DFT results

4H-SiC, phosphorus-on-silicon substitution complexed with a missing silicon atom, 4H polytype, charge -3, Cs symmetry by r²SCAN (remark: the defect has a further local mode, which wasn't calculated) -> smallest bond length r(P–C) at the defect centre 1.693 Å, net spin magnetic moment 0 μB